Simulation summary

* a-SiO₂ with an OH site density of 4.1 sites/nm², reaction [C2H3O2]* + Ti(NMe2)4 → NMe2* + [C2H3O2]Ti(NMe2)3 (Ti(NMe2)4 = tetrakis(dimethylamido)titanium) at a full inhibitor layer of acetic acid (bound by AcOH + OH* → C2H3O2* + H2O; 3.4 per nm²), in-plane cell area 1.45 nm², pressure of the gas 10 Pa: transition-state theory on ωB97M-V//r²SCAN+rVV10 (remark: not checked against measurements; from a constrained structure, not a true saddle; one patch of a glass that a learned potential made; the slab has a lower form; with estimated vibrations) Arrhenius activation energy referenced to the adsorbed state at 250 °C 0.68 eV, log10 of the forward rate constant from the adsorbed state (s⁻¹) at 250 °C 1.8, log10(k_rev/s⁻¹) at 250 °C 10.9, decadic logarithm of the reaction probability per incident molecule at 250 °C -10.2